Simulation summary

formula; space group; case; functional; remark; result
RhNbSe2Te2; Pm; -; rev-vdW-DF2; -; "lattice parameter along the a axis 6.165 Å; b 3.654 Å; c-axis lattice parameter 6.338 Å"
Zr4FeCu3; P4/mmm; (110)-oriented surface, 11.3 Å thin film; DFT-PBEsol; -; electron work function 3.87 eV
VH4O2ICl; Cm; -; DFT-r2SCAN; "not the ground state; doubtful"; hole eff. mass (directional harmonic avg.) 3.955 m_0
BaMn3As3; P63/m; (10-10)-oriented surface, 15.0 Å thin film; DFT-PBEsol; doubtful: the cells may be in different spin or electronic states, so their differences needn't come from the stated change; total magnetic moment per atom 0.01 μB/atom
ordered WVS2.5Te1.5; P3m1; neutral tungsten vacancy (next to 6 Te), 36-atom supercell; PBEsol+DMFT; -; "largest persistent d-electron local moment in the paramagnet 0.676 μB; maximum instantaneous local moment of a d shell 1.940 μB"
TaNb2Ge6; C222; bismuth replacing germanium (next to 5 Ge, 2 Nb and 3 Ta), doped with 4.17% bismuth; DFT-r2SCAN; -; DOS within ~0.4 eV of E_F 0.332 states/eV per atom
CaZn2TeO6; R3; -; DFT-r2SCAN; -; V/N 11.8 Å³ per atom
Ca2LaBiO6; R-3; (11-20)-oriented surface, 9.0 Å thin film; SOGGA; doubtful: it includes the strain energy of another functional's geometry; surface energy γ 0.94 J m-2
MnFe5Ge3; P-31m; Co substituting for Mn (8-fold site), 1 in 4; DFT-PBEsol; doubtful; "DOS within ~0.4 eV of E_F 0.826 states/eV per atom; spin polarization P close to the Fermi level 19.90 %; total spin moment per cell 23.41 μB; highest spin magnetic moment among all atomic sites 2.606 μB"
MgNd2Ni2; P4/mbm; -; DFT-PBEsol; -; total magnetic moment per atom 1.37 μB/atom
GePbC; P-3m1; -; DFT-r2SCAN; -; "lattice parameter along the a axis 3.834 Å; c-axis lattice parameter 9.616 Å; mass per unit volume 7.916 g/cm^3; nearest-neighbor distance averaged over all atoms 2.091 Å; shortest nearest-neighbor distance 1.955 Å"
Bi2Sb4Se4Te5; Cm; atomically thin sheet, number of layers: 2; HISS; -; calculated smallest direct gap 0.609 eV
Na2ReI6; P-31m; -; DFT-HSE06; not the ground state; calculated energy gap 2.32 eV
Co2NiAl; R3m; -; DFT-PBEsol; -; V/N 11.2 Å³ per atom
Mo3MnAl2C2; P3m1; (11-20)-oriented surface, 5.9 Å thin film; DFT-HSE06; -; "DOS within ~0.2 eV of E_F 0.329 states/eV per atom; spin polarization P close to the Fermi level 0.44 %; highest spin magnetic moment among all atomic sites 3.296 μB"
ordered Cd0.25Hg0.75S0.25Te0.75; R3m; indium replacing cadmium, substituted fraction x = 1/4; DFT-r2SCAN; -; substitution energy E_sub 0.49 eV
UReB4; Cmmm; (010)-oriented surface, 13.9 Å thin film; N12; -; DOS within ~0.2 eV of E_F 0.758 states/eV per atom
Co3GaAl3; R-3m; zinc replacing gallium, substituted fraction x = 1/4; DFT-PBEsol; -; "DOS within ~0.4 eV of E_F 0.534 states/eV per atom; spin polarization P close to the Fermi level 8.24 %; total spin moment per cell 2.494 μB; highest spin magnetic moment among all atomic sites 0.229 μB"
rhombohedral LaAlO3; R-3c; Ca substituting for La, 1 in 8; MS0; doubtful: it includes the strain energy of another functional's geometry; substitution energy E_sub 3.71 eV
ordered AgIn0.5Ga0.5Te2; I-42m; (100)-oriented surface, 15.7 Å thin film; HISS; -; ionization energy 5.18 eV
ScAg3Zn8; P3m1; -; DFT-r2SCAN; -; DOS within ~0.4 eV of E_F 0.336 states/eV per atom
BaSiGe; P213; -; DFT-r2SCAN; -; calculated energy gap 0.28 eV
InAl2PSb2; P3m1; (11-20)-oriented surface, 8.5 Å thin film; HISS; -; calculated smallest direct gap 1.921 eV
Sc2SiS; -; (11-20) slab, parent-cubic {110} orientation, thickness of about 7 Å, with replacement of the outermost scandium by indium; HSEsol+SOC; -; calculated energy gap 0.00 eV